## C(0001) [P63/mmc]/KrF2(112) [I4/mmm]
r2SCAN+rVV10 results
minimum interfacial distance: 2.92 angstrom
potential step due to the interface dipole: -1.83 eV

## Cu3TaS4(100) [P-43m]/Cu3NbSe4(100) [P-43m]
r2SCAN+rVV10 results
minimum interfacial distance: 2.37 angstrom

## Ti(10-10) [P63/mmc]/Cu2CdGeS4(010) [Pmn21]
r2SCAN+rVV10 results
minimum interfacial distance: 2.31 angstrom
potential step due to the interface dipole: -1.13 eV

## HfN(100) [Fm-3m]/Cs2HgO2(001) [I4/mmm], lattice match 2
r2SCAN+rVV10 results
minimum interfacial distance: 1.82 angstrom
potential step due to the interface dipole: 0.524 eV

## NbN(100) [Fm-3m]/GaP(110) [F-43m]
r2SCAN+rVV10 results
minimum interfacial distance: 2.58 angstrom
potential step due to the interface dipole: -1.85 eV

## Pbam Y4C5(100) on Cm InGa3N4(010) [wurtzite (11-20)]
r2SCAN+rVV10 results
minimum interfacial distance: 2.25 angstrom
potential step due to the interface dipole: -0.759 eV

## MgPd(110) [Pm-3m]/Ba2In2O5(100) [Ima2]
r2SCAN+rVV10 results
minimum interfacial distance: 1.85 angstrom
potential step due to the interface dipole: -0.159 eV

## V2AlC(0001) [P63/mmc]/La2O3(0001) [P-3m1]
r2SCAN+rVV10 results
minimum interfacial distance: 2.03 angstrom
potential step due to the interface dipole: 2.91 eV